DFT results

compound & space group & method & remark & mixing enthalpy with respect to Pm-3m TiPd$_3$ and Pm-3m TiCu$_3$ [meV/atom] \\
\hline
Ti$_2$CuPd$_5$ & I4/mmm & DFT-PBEsol & doubtful: the cell and its end members may not have kept one structure & 4.308 \\
Ti$_2$Cu$_5$Pd & I4/mmm & DFT-PBEsol & doubtful: the cell and its end members may not have kept one structure & 13.88 \\